Computed values

Si3N4/GaN(1-100) interface with a nearby nitrogen vacancy, at a depth of 2.5 Å in amorphous Si3N4 from interface 2, 3-fold coordinated by Si by HSE (remark: one site in one model; shallow levels aren't counted) => stable charge state at the VBM of GaN 3 e, stable charge state at the CBM of GaN 0.00 e